First-principles data

| crystal | system | theory | remark | 0/-1 trap level above the GaN valence band edge [eV] |
|---|---|---|---|---|
| N dangling bond (backed by three Ga) near the interface of Si3N4 on the polar faces of GaN | 1.1 Å into the GaN from its (000-1) nitrogen-face interface with Si3N4 (interface 2) | r²SCAN | one site in one model; the same calculation in HSE06 failed its lab check on Si and SiC | 0.90 |